{"formula": "LaZn3P3", "sg": "No. 194", "xc": "hybrid DFT (HSE06)", "calculated least direct gap [eV]": 1.77}
{"formula": "SrSb3", "sg": "No. 221", "case": "wavelength: 513, thickness: 10", "xc": "r²SCAN+rVV10", "chroma C*": 6, "share of sunlight that a flat surface absorbs [%]": 19, "transmittance of daylight through a film 10 nm thick [%]": 25, "width of the hyperbolic range of photon energy [eV]": 0.00, "contrast of the reflectance between polarisations at 513 nm [points]": 0}
{"formula": "Li3MoO4(OH)", "sg": "No. 9", "xc": "at 0 K, r²SCAN+rVV10", "largest clamped Pockels coefficient r [pm/V]": 17.91, "clamped n³r in the best direction [pm/V]": 140.6, "largest clamped n³r over the permittivity along the field [pm/V]": 7.87}
{"formula": "V2Te4O13", "sg": "No. 14", "xc": "r²SCAN+D4", "density [g/cm³]": 4.84, "energy above competing phases [meV/atom]": 10}